free-standing (001) slab of polar orthorhombic (Pca21) HfO$_2$ with 8 cation layers, [001] polar axis, fluorine replacing oxygen 2 for 1, 2 O replaced per 26 Å² on each face, face polarity from the unrelaxed cut by r2SCAN+rVV10 (remark: not checked against measurements) => E(parent bulk) − E(monoclinic P21/c bulk) 44.8 meV per cation
a free-standing (001) film of 4 cation layers cut from tetragonal (P42/nmc) ZrO2, indexed on a 3.6 × 3.6 × 5.2 Å cell, with 2 × (O replaced by 2 F) on each face per 26 Å² cell by LDA on r2SCAN+rVV10 geometries (remark: not checked against measurements) => E(parent bulk) − E(monoclinic P21/c bulk) 54.7 meV per cation
a free-standing (001) film of 4 cation layers cut from polar orthorhombic (Pca21) Hf0.5Zr0.5O2, polar axis c, Hf and Zr in alternate planes, in-plane lattice relaxed, with areas as cut, bare, faces named by its polarization as cut by r2SCAN+rVV10 (remark: not checked against measurements) => E(parent bulk) − E(monoclinic P21/c bulk) 39.3 meV per cation